At the RPBE//r2SCAN+rVV10 level, the removal of one surface atom as V(g) on VN (100) surface, no adsorbates (cell area 0.67 nm²) (remark: not checked against measurements; an upper bound; its electronic state is in doubt) shows a lowest-energy removal cost among the sites examined, any ligands taken off the surface of 6.79 eV.
According to HSE06//r2SCAN+rVV10, the removal of one surface atom as SiF4(g) on initially bare Si(111), with adatoms and rest atoms (2×2), after adsorbing 10.4 F per nm² (1.53 nm² cell) (remark: not checked against measurements; a rebuilt layer, which a real surface needn't reach; an upper bound) has a lowest-energy removal cost among the sites examined, any ligands taken off the surface of 1.61 eV.
At the HSE06//r2SCAN+rVV10 level, the removal of one surface atom as MgCl2(g) on hydroxylated MgO(111), with 13.1 bridging OH per nm², after adsorbing 8.7 HCl per nm² (0.92 nm² cell) (remark: not checked against measurements; a rebuilt layer, which a real surface needn't reach; an upper bound) shows a lowest-energy removal cost among the sites examined, any ligands taken off the surface of 1.93 eV.
According to RPBE//r2SCAN+rVV10, the removal of one surface atom as TaO(g) on initially bare Ta(110), after adsorbing 26.1 O per nm² (0.92 nm² cell) (remark: not checked against measurements; a rebuilt layer, which a real surface needn't reach; an upper bound) has a lowest-energy removal cost among the sites examined, any ligands taken off the surface of 6.09 eV.
At the rev-vdW-DF2//r2SCAN+rVV10 level, the removal of one surface atom as CO2(g) on 4H-SiC(000-1):H (one H per top C atom) following adsorption of 12.2 O per square nanometre (cell area 0.98 nm²) (remark: not checked against measurements; a rebuilt layer, which a real surface needn't reach; an upper bound; on the hexagonally stacked one of this polytype's two terraces) shows a lowest-energy removal cost among the sites examined, any ligands taken off the surface of 8.29 eV.
According to HSE06//r2SCAN+rVV10, the removal of one surface atom as TiF4(g) on fluorinated anatase TiO2(101), with 5.2 terminal F and 5.2 bridging F per nm², after adsorbing 3.4 HF per nm² (cell area 1.16 nm²) (remark: not checked against measurements; a rebuilt layer, which a real surface needn't reach; an upper bound) has a lowest-energy removal cost among the sites examined, any ligands taken off the surface of 2.09 eV.
At the rev-vdW-DF2//r2SCAN+rVV10 level, the removal of one surface atom as Au(g) on bare Au(100) following sulfur adsorption, 11.9 × 10¹⁴ cm⁻² S added (cell area 1.34 nm²) (remark: not checked against measurements; a rebuilt layer, which a real surface needn't reach; an upper bound) shows a lowest-energy removal cost among the sites examined, any ligands taken off the surface of 3.63 eV.
According to r2SCAN+rVV10, the removal of one surface atom as NH3(g) on β-Si3N4(0001) surface bearing 6.0 NH2 and 6.0 NH per nm², with 0.7 HF per nm² adsorbed (cell area 1.50 nm²) (remark: not checked against measurements; an upper bound) has a lowest-energy removal cost among the sites examined, any ligands taken off the surface of 0.26 eV.